Computed values

When an O atom (neighbours In at 2.14 Å (which has 6 O), In at 2.19 Å (6 O), In at 2.21 Å (6 O), In at 2.35 Å (5 O); 3.03 Å from the defect) at interstitial H (charge -1; as H on metal; nearest metals In at 1.7 Å, In at 2.1 Å, In at 3.1 Å, In at 3.5 Å and Ga at 4.0 Å) in amorphous oxide with a metal composition of In:Ga:Zn = 3:1:1 is calculated with HSE06 ΔSCF on r2SCAN geometries (remark: not checked against measurements; a learned potential made the glass; usually not the lowest form at this charge; includes a lasting rearrangement of the glass; without the cell's charged background, about 0.2 eV higher per unit of positive charge), the O 1s binding energy relative to the average for oxygen in the defect-free film is -0.66 eV.
We ran HSE06 ΔSCF on r2SCAN geometries on a phosphorus substitutional on oxygen in monoclinic InGaZnO4 (P2/m) (Ga and Zn ordered in rows, charge -1, on the O site with 1 Zn at 1.98 Å and 3 In at 2.15 to 2.17 Å, atom: O with 2 Ga at 1.95 Å and 2 Zn at 2.00 to 2.07 Å, 4.2 Å from the defect) (remark: such values missed their lab check) and found that its O 1s XPS chemical shift vs. the equivalent site in the defect-free crystal is -0.06 eV and its ΔEB(O 1s) relative to the perfect-crystal O site average is 0.21 eV.
We ran r2SCAN ΔSCF on Sn on Hf's site in monoclinic HfO2 (P21/c) (charge 0, atom: O with 3 Hf at 2.11 to 2.20 Å and 1 Sn at 2.39 Å, 2.4 Å from the defect) (remark: such values missed their lab check) and found that its O 1s XPS chemical shift vs. the equivalent site in the defect-free crystal is -0.29 eV, its ΔEB(O 1s) relative to the perfect-crystal O site average is -0.04 eV, its initial-state O 1s binding-energy shift with respect to the corresponding site in the pristine crystal is -0.22 eV and its ΔEB(O 1s) due to final-state effects (vs. the same site in the pristine host) is -0.07 eV.
We ran HSE06 ΔSCF on r2SCAN+rVV10 geometries on an O atom (in C4H12HfO4; bonded to C and Hf; O-C 1.40 Å, O-Hf 1.92 Å; one of 2 alike) of reacted Hf(OMe)4 (inserted into a surface Ge-Si bond) on Si0.5Ge0.5(100)-(2×1), with one H on each dimer atom (coverage 0.82 per nm²) (remark: not checked against measurements; one random arrangement of the alloy; other products may be lower) and found that its change in oxygen 1s binding energy from that of oxygen bonded to carbon and hafnium in hafnium(IV) methoxide vapour is -0.47 eV.
We ran r2SCAN ΔSCF on an O atom (neighbours Ga at 1.85 Å (which has 4 O), In at 2.04 Å (4 O), In at 2.14 Å (6 O); H at 2.26 Å; 2.26 Å from the defect) at interstitial H (charge -1; as H on metal; nearest metals Ga at 1.5 Å, In at 1.9 Å, In at 3.1 Å, Ga at 3.2 Å and Ga at 3.2 Å) in indium gallium oxide (amorphous, 1 In per 1 Ga) (remark: not checked against measurements; a learned potential made the glass; usually not the lowest form at this charge; without the cell's charged background, about 0.2 eV higher per unit of positive charge) and found that its O 1s binding energy relative to the average for oxygen in the defect-free film is -0.29 eV.
We ran PBEsol ΔSCF on r2SCAN geometries on an O atom (bonded to 3 Ti at 2.17 to 2.27 Å and 2 Zr at 2.18 to 2.43 Å; 3.3 Å from the defect's centre; 1.4 Å outside the electrode's outer plane that the polarization points away from) at Cl on O's site (1.6 Å into the orthorhombic Hf0.5Zr0.5O2 from the electrode's outer plane that the polarization points away from) in a stack of orthorhombic Hf0.5Zr0.5O2 capacitor with TiN(111) electrodes and an excess of 5.6 oxygen atoms per nm² (remark: atoms' shifts narrowly missed their lab check; one small model of the interface; the oxide has a head-to-head domain wall) and found that its ΔEB(O 1s) relative to the same atom in the defect-free system is 0.24 eV, its O 1s ΔBE, initial-state part (with defect minus without, same atom) is 0.24 eV and its core-hole screening contribution to the O 1s shift with respect to the same atom in the absence of the defect is 0.00 eV.
We ran HSE06 ΔSCF on r2SCAN geometries on an O atom (neighbours Zn at 2.00 Å (which has 4 O), In at 2.09 Å (5 O), In at 2.20 Å (5 O), In at 2.45 Å (6 O); 2.23 Å from the defect) at an O vacancy (charge +2; the missing O was bonded to 2 In, 1 Ga and 1 Zn; nearest metals Zn at 2.0 Å, In at 2.3 Å, In at 2.4 Å, Ga at 2.5 Å and Ga at 2.7 Å) in amorphous oxide with a metal composition of In:Ga:Zn = 4:2:3 (remark: not checked against measurements; a learned potential made the glass; without the cell's charged background, about 0.2 eV higher per unit of positive charge) and found that its O 1s binding energy relative to the average for oxygen in the defect-free film is 0.16 eV.
We ran PBEsol ΔSCF on r2SCAN geometries on an O atom (bonded to 1 Ti at 1.98 Å and 2 Zr at 2.08 to 2.17 Å; 0.9 Å from the defect's centre; 2.0 Å into the monoclinic ZrO2(010) from the electrode's outer plane) at an O vacancy (2.0 Å into the monoclinic ZrO2(010) from the electrode's outer plane) in a stack of MIM structure with a monoclinic ZrO2(010) dielectric, TiN(001) electrodes and 5.5 × 10¹⁴ cm⁻² of excess O (remark: atoms' shifts narrowly missed their lab check; one small model of the interface; includes a wider rearrangement of the stack; atoms move off their sites; the defect has rebonded away from its first site) and found that its ΔEB(O 1s) relative to the same atom in the defect-free system is 0.34 eV, its O 1s ΔBE, initial-state part (with defect minus without, same atom) is 0.21 eV and its core-hole screening contribution to the O 1s shift with respect to the same atom in the absence of the defect is 0.13 eV.
We ran PBEsol ΔSCF on r2SCAN+rVV10 geometries on an O atom (in C4H10AlO; bonded to C and Al) of reacted AlMe2(OiPr) (split into C4H10AlClO (with Cl from the slab, with no bond to the surface) and CH3 (on Si)) on 2×1-reconstructed Si(100) slab with both atoms of every dimer singly Cl-terminated (coverage = 0.85/nm2) (remark: not checked against measurements; other products may be lower) and found that its O 1s CLS vs. the central O of C–O–Al in gaseous Me2AlOiPr is -0.59 eV.
We ran HSE06 ΔSCF on r2SCAN geometries on an O atom (neighbours Zn at 1.93 Å (which has 4 O), Zn at 1.96 Å (2 O), Zn at 1.97 Å (5 O), In at 2.12 Å (5 O); 3.06 Å from the defect) at an O vacancy (charge 0; the missing O was bonded to 1 In and 3 Zn; nearest metals Zn at 1.4 Å, Zn at 1.8 Å, Zn at 1.9 Å, In at 2.3 Å and Zn at 3.0 Å) in indium zinc oxide (amorphous, 1 In per 1 Zn) (remark: not checked against measurements; a learned potential made the glass) and found that its O 1s binding energy relative to the average for oxygen in the defect-free film is 0.18 eV.
When an O atom (bonded to 2 Al at 1.74 to 1.77 Å with an angle of 112°; 4.7 Å into the amorphous Al2O3 from the interface) in a stack of ZrO2 on Al2O3 (both amorphous) is calculated with r2SCAN ΔSCF on HSE06 geometries (remark: atoms' shifts narrowly missed their lab check; one small model of the interface; includes this model's interface dipole), the O 1s binding energy shift relative to the average inside the amorphous ZrO2 is 0.38 eV.
We ran PBEsol ΔSCF on r2SCAN+rVV10 geometries on an O atom (bonded to 3 Rh of the surface; one of 2 alike) of the adsorbed product of the step O2 → O* + O* (O2 dissociates at its O-O bond) on bare Rh(111) slab (coverage = 1.01/nm2) (remark: not checked against measurements; the product may have lower forms) and found that its XPS chemical shift of O 1s vs. O bonded to 2 H in H2O(g) (adsorbate-free surface work function added) is -4.47 eV.
When an O atom (bonded to 1 Si at 1.61 Å and 1 Hf at 1.96 Å with an angle of 133°; 1.3 Å into the amorphous SiO2 from the SiO2/HfO2 interface nearest the channel's lower face) in a stack of La-doped HfO2/SiO2 on Si(001) is calculated with PBEsol ΔSCF on HSE06 geometries (remark: atoms' shifts narrowly missed their lab check; one small model of the interface), the O 1s binding energy minus its mean inside the amorphous SiO2 on the top side of the channel is -1.07 eV, the initial-state component of the O 1s binding-energy shift, referenced to the average peak position inside the a-SiO2 on the channel's top surface is -0.55 eV and the final-state contribution to the O 1s core-level shift relative to the mean line inside the amorphous SiO2 on the upper face of the channel is -0.52 eV.
When an O atom (neighbours Zn at 1.89 Å (which has 4 O), Zn at 1.93 Å (4 O), Zn at 1.95 Å (4 O), Zn at 1.96 Å (4 O)) in indium zinc oxide (amorphous, 1 In per 3 Zn) (quenched sample no. 4, free of defects) is calculated with HSE06 ΔSCF on r2SCAN geometries (remark: not checked against measurements; a learned potential made the glass), the O 1s binding energy relative to the average for oxygen in the defect-free film is -0.07 eV.
When an O atom (bonded to 3 Hf at 2.02 to 2.14 Å; 4.0 Å into the amorphous HfO2 from the interface at the Ga face (0001) of GaN) in a stack of HfO2 on GaN(0001) is calculated with PBEsol ΔSCF on HSE06 geometries (remark: atoms' shifts narrowly missed their lab check; one small model of the interface), the O 1s binding energy shift relative to the average inside the amorphous HfO2 is 0.03 eV, the initial-state (IS) term of the O 1s core-level shift (CLS) with the mean line inside the amorphous HfO2 taken as zero is 0.03 eV and the final-state (relaxation) component of the O 1s chemical shift referenced to the mean peak position inside the amorphous HfO2 is 0.00 eV.
We ran PBEsol ΔSCF on HSE06 geometries on the mean line of the regular O atoms inside the amorphous SiO2 in a stack of Y2O3 on SiO2 (both amorphous) (remark: one small model of the interface; includes this model's interface dipole) and found that its O 1s binding energy shift relative to the average inside the amorphous Y2O3 is 3.19 eV.
When an O atom (bonded to 1 Al at 1.74 Å and 3 W at 2.03 to 2.41 Å; 1.2 Å outside the electrode's outer plane) in a stack of a-Al2O3 between two W(110) contacts (6.2 extra O/nm²) is calculated with PBEsol ΔSCF on r2SCAN geometries (remark: atoms' shifts narrowly missed their lab check; one small model of the interface; the stack has a lower, rebuilt form; the shift's zero is unsure by a few tenths of an eV), the O 1s core-level shift with respect to the mean binding energy in a-Al2O3 3–5.5 Å from the metal is -0.47 eV, the initial-state contribution to the O 1s core-level shift relative to the mean line in the amorphous Al2O3 at 3 to 5.5 Å from the metal is 0.90 eV and the screening contribution to the O 1s binding energy shift relative to the average at 3–5.5 Å from the metal in amorphous Al2O3 is -1.37 eV.
We ran PBEsol ΔSCF on r2SCAN+rVV10 geometries on an O atom (in a molecule with no bond to the surface; bonded to H and C; accepting an H bond from O, donating an H bond to O) of intact adsorbed hexafluoroacetylacetone (enol) on α-cristobalite SiO2(101) with 4.9 Q³ silanols/nm² (coverage = 0.61/nm2) (remark: not checked against measurements) and found that its core-level O 1s binding-energy shift (relative to O bonded to H and C in gaseous Hhfac) is 0.03 eV.
We ran PBEsol ΔSCF on r2SCAN geometries on a germanium substitutional on hafnium in monoclinic HfZrO4 (Pc) (polar orthorhombic phase, Hf and Zr in alternate (001) planes, charge 0, atom: O with 1 Ge at 1.86 Å, 1 Hf at 2.22 Å and 1 Zr at 2.26 Å, 1.9 Å from the defect) (remark: such values missed their lab check) and found that its O 1s XPS chemical shift vs. the equivalent site in the defect-free crystal is 0.26 eV and its ΔEB(O 1s) relative to the perfect-crystal O site average is 0.03 eV.
When an O atom (neighbours Ga at 1.82 Å (which has 4 O), Ga at 1.91 Å (6 O), Zn at 2.00 Å (5 O)) in amorphous oxide with a metal composition of In:Ga:Zn = 1:3:2 (quenched sample no. 1, free of defects) is calculated with r2SCAN ΔSCF (remark: not checked against measurements; a learned potential made the glass), the O 1s binding energy relative to the average for oxygen in the defect-free film is -0.18 eV.
We ran r2SCAN ΔSCF on r2SCAN+rVV10 geometries on an O atom (bonded to 2 H, and to Al of the surface; donating an H bond to F) of intact adsorbed H2O on amorphous Al2O3 with 7.2 F per nm² (coverage 0.90 per nm²) (remark: not checked against measurements; one small patch, and a learned potential made the glass; the surface is metastable, as it has a lower form; a bond of the surface opens) and found that its EB(O 1s) − EB(O 1s of O bonded to 2 H in gas-phase H2O) is 1.82 eV, its ΔBE_initial(O 1s) vs. O bonded to 2 H in H2O(g) is 3.21 eV and its core-hole screening part of the O 1s CLS relative to O coordinated to 2 H in an isolated H2O molecule is -1.39 eV.
We ran LAK ΔSCF on r2SCAN geometries on the O atom (of those within 4 Å) whose 1s level changes most at an O vacancy holding one H (charge +1) in amorphous oxide with a metal composition of In:Ga:Zn = 1:1:2 (remark: not checked against measurements; a learned potential made the glass; without the cell's charged background, about 0.2 eV higher per unit of positive charge; some sites include a lasting rearrangement of the glass) and found that its average O 1s chemical shift from the mean oxygen binding energy in the defect-free film (17 sites) is 0.23 eV, its shift in O 1s core-electron binding energy (ΔCEBE) from the O average of the film without defects, minimum of 17 sites is -0.94 eV and its ΔBE(O 1s) relative to the O mean in the defect-free film (max of 17 sites) is 0.79 eV.
We ran HSE06 ΔSCF on r2SCAN geometries on an O atom (neighbours In at 2.12 Å (which has 5 O), In at 2.17 Å (6 O), In at 2.17 Å (5 O)) in indium gallium oxide (amorphous, 3 In per 1 Ga) (quenched sample no. 3, free of defects) (remark: not checked against measurements; a learned potential made the glass) and found that its O 1s binding energy relative to the average for oxygen in the defect-free film is -0.05 eV.
When an O atom (neighbours Ga at 1.88 Å (which has 5 O), Ga at 1.89 Å (4 O), Ga at 1.90 Å (4 O); 3.65 Å from the defect) at an O vacancy holding one H (charge +1; as H on metal; the missing O was bonded to 2 Ga and 1 Zn; nearest metals Ga at 1.9 Å, Ga at 2.0 Å, Ga at 3.2 Å, Ga at 3.3 Å and Zn at 3.5 Å) in gallium zinc oxide (amorphous, 5 Ga per 1 Zn) is calculated with r2SCAN ΔSCF (remark: not checked against measurements; a learned potential made the glass; without the cell's charged background, about 0.2 eV higher per unit of positive charge), the O 1s binding energy relative to the average for oxygen in the defect-free film is 0.26 eV.